Q: What does DFT (PBEsol) give for a (112̄0)-oriented surface of AgAuPdSn in #156 (slab thickness = 7.7 Å)?
A: The work function Φ is 4.41 eV.

Task: estimate the DFT (PBEsol) result for a (112̄0)-oriented surface of Mn₂AuN in #166 (slab thickness = 8.6 Å).
Answer: work function Φ 4.40 eV

Q: What does DFT (PBEsol) give for a (010)-oriented surface of LaSb₂ in #14 (slab thickness = 14.5 Å)?
A: The work function Φ is 3.71 eV.

Q: What does DFT (PBEsol) give for a (100)-oriented surface of Pt₃In in #139 (slab thickness = 8.1 Å)?
A: The work function Φ is 5.11 eV.

Task: estimate the r2SCAN meta-GGA result for a (100)-oriented surface of VSiSb in #129 (slab thickness = 5.3 Å).
Answer: work function Φ 4.38 eV

Task: estimate the HSE06 hybrid DFT result for the (11-20) surface of Mo2Ru3Ni in P3m1 (5.4 Å film).
Answer: work function Φ 4.35 eV

Q: What does EV93 give for a (100)-oriented surface of CaAuZn₃ in #107 (slab thickness = 8.1 Å)?
A: The work function Φ is 3.08 eV.

Q: What does HSE06 hybrid DFT give for a (101̄0)-oriented surface of Hf₃Cu₄Si₂ in #189 (slab thickness = 10.8 Å)?
A: The work function Φ is 3.41 eV.

Q: What does r2SCAN+SOC give for a (110)-oriented surface of Ba₂Cd in #139 (slab thickness = 11.9 Å)?
A: The work function Φ is 2.46 eV.

Q: What does r2SCAN meta-GGA give for a (112̄0)-oriented surface of SrMg₂Rh in #160 (slab thickness = 4.6 Å)?
A: The work function Φ is 3.13 eV.

Q: What does rVV10 give for a 2D form of BiGaSnTe in #160 (2 ML) (remark: doubtful)?
A: The work function Φ is 4.21 eV.

Task: estimate the r2SCAN meta-GGA result for a (100)-oriented surface of TaMo in #12 (slab thickness = 4.0 Å).
Answer: work function Φ 4.17 eV

Q: What does r2SCAN meta-GGA give for a (001)-oriented surface of Sr₄Ag in #87 (slab thickness = 8.1 Å)?
A: The work function Φ is 2.65 eV.

Q: What does DFT (PBEsol) give for a (112̄0)-oriented surface of Rh₄Co in #166 (slab thickness = 7.9 Å)?
A: The work function Φ is 4.52 eV.

Q: What does HISS give for a (001)-oriented surface of Mg₆Pd₅Sn in #71 (slab thickness = 13.3 Å)?
A: The work function Φ is 4.05 eV.

Q: What does r2SCAN meta-GGA give for a (001)-oriented surface of NbPtAu in #63 (slab thickness = 9.2 Å)?
A: The work function Φ is 4.83 eV.

Q: What does DFT (PBEsol) give for a (100)-oriented surface of ZrTa₂WC₄ in #119 (slab thickness = 6.7 Å)?
A: The work function Φ is 3.46 eV.

Task: estimate the HSE06 hybrid DFT result for a (101̄0)-oriented surface of CaPtGe in #189 (slab thickness = 12.1 Å).
Answer: work function Φ 2.77 eV

Task: estimate the optB88-vdW result for a (001)-oriented surface of Sc₅CN₄ in #87 (slab thickness = 9.0 Å).
Answer: work function Φ 4.38 eV

Task: estimate the HSE12s result for a (100)-oriented surface of Cu₅Ge in #12 (slab thickness = 15.3 Å).
Answer: work function Φ 3.96 eV

Task: estimate the HSE12 result for the (11-20) surface of Zr4CN3 in P-3m1 (8.0 Å film).
Answer: work function Φ 3.62 eV

Task: estimate the HSE06 hybrid DFT result for a (10-10) film of Sr6Pt2Pd (about 13 Å thick (on the ordered crystal's own axes)) (remark: doubtful: this k-mesh is coarse for a metal).
Answer: work function Φ 2.75 eV

Q: What does r2SCAN+D3(BJ) give for a sheet of Cu2TiTe3 in P21/m (1 layer)?
A: The work function Φ is 4.48 eV.

Q: What does r2SCAN meta-GGA give for a (110)-oriented surface of YScAgCu in #99 (slab thickness = 7.2 Å)?
A: The work function Φ is 3.34 eV.

Task: estimate the rev-vdW-DF2 result for a (110)-oriented surface of TaWCr₂ in #225 (slab thickness = 6.4 Å).
Answer: work function Φ 4.98 eV

Task: estimate the SG4 result for a slab cut parallel to the (110) plane of Ba₅Mg₄Ga (thickness ≈ 9 Å, indexed as {110} in the underlying cubic cell, Sn substituted for the outermost Ga).
Answer: work function Φ 2.54 eV

Q: What does HSE06 hybrid DFT give for a (010)-oriented surface of Ca₂CuGe₂ in #12 (slab thickness = 4.3 Å)?
A: The work function Φ is 2.93 eV.

Task: estimate the rev-vdW-DF2 result for a slab cut parallel to the (101) plane of Sr₂Ag₂In (~9 Å thick, indexed on the ordered crystal's axes).
Answer: work function Φ 2.79 eV

Task: estimate the r2SCAN meta-GGA result for a (110)-oriented surface of CoNi₂B in #63 (slab thickness = 5.2 Å) (remark: doubtful).
Answer: work function Φ 4.78 eV

Q: What does HSE06 hybrid DFT give for a (001)-oriented surface of SrNbO₃ in #62 (slab thickness = 8.5 Å)?
A: The work function Φ is 2.70 eV.

Q: What does vdW-DF-cx give for a (112̄0)-oriented surface of V₃AgS₆ in #148 (slab thickness = 8.2 Å)?
A: The work function Φ is 5.64 eV.

Q: What does r2SCAN meta-GGA give for a (010)-oriented surface of Zr₂Ti₃Ge₄ in #14 (slab thickness = 10.3 Å)?
A: The work function Φ is 3.31 eV.